Simulation summary

Compound; Case; Theory; Remark; Fermi level, counted upwards from the conduction band minimum, at which the ion takes two electrons and parts into a neutral O vacancy and a distant ion (charge +1) [eV]
substitutional Cl at the O site in a-InGaZnO with In:Ga:Zn = 1:3:6; on the O site with neighbors In (2.12 Å), Zn (2.15 Å), In (2.29 Å) and In (2.41 Å) in the pristine host; DD-PBE0; "a learned potential made the glass; not checked against measurements; one site in one model; includes a lasting rearrangement of the glass"; 0.33
Cl on O's site in amorphous In-Zn oxide (In:Zn = 1:2); at an O site originally bonded to Zn at 1.96 Å, Zn at 2.03 Å, In at 2.06 Å, In at 2.46 Å; HSE06; "a learned potential made the glass; not checked against measurements; one site in one model; includes a lasting rearrangement of the glass"; 0.56
substitutional Cl on the O site in amorphous Ga-Zn-O (Ga:Zn = 2:1); 4-fold O site, pre-defect distances 1.85/2.03 Å to Ga and 2.12/2.15 Å to Zn; DD-PBE0; "a learned potential made the glass; not checked against measurements; one site in one model"; -0.18
O-site F dopant in low-density a-InGaZnO4 (5.24 g/cc); averaged over sites; DD-PBE0; "a learned potential made the glass; not checked against measurements"; -0.05
F on O's site in amorphous Ga-Zn oxide (Ga:Zn = 5:1); mean over sites; HISS; "a learned potential made the glass; not checked against measurements"; -0.40
substitutional F on the O site in amorphous In-Ga-O (In:Ga = 1:5); at the position of a host O atom formerly bound to Ga (1.83 Å), Ga (1.95 Å) and Ga (1.95 Å); r2SCAN; "a learned potential made the glass; not checked against measurements; one site in one model"; 0.99
substitutional F on the O site in amorphous In-Zn-O (In:Zn = 1:1); at an O position whose bonds measured 1.86 and 1.88 Å to Zn and 2.07 Å to In before the defect was introduced; HSE06; "a learned potential made the glass; not checked against measurements; one site in one model"; 0.48
substitutional Cl at the O site in a-InGaZnO with In:Ga:Zn = 3:2:1; where the removed O had bonds to Ga (1.88 Å), Zn (1.98 Å) and In (2.36 and 2.58 Å); HSE06; "a learned potential made the glass; not checked against measurements; one site in one model"; 1.05
substitutional Cl at the O site in a-InGaZnO with In:Ga:Zn = 1:2:1; where the host O atom was bonded to Ga at 1.84 and 1.93 Å, to In at 2.10 Å and to Zn at 2.30 Å; HISS; "a learned potential made the glass; not checked against measurements; one site in one model; includes a lasting rearrangement of the glass"; 0.19